First-principles data

| Compound | System | Theory | Remark | Segregation energy from a substitutional site in bulk Al3Sc (negative if bound) (most stable site) [eV] |
|---|---|---|---|---|
| Cu substituting for Al at the Σ3 (112)[1-10] symmetric tilt grain boundary in L12 Al3Sc | one solute atom per 1.64 nm² | r²SCAN | not checked against measurements | -0.03 |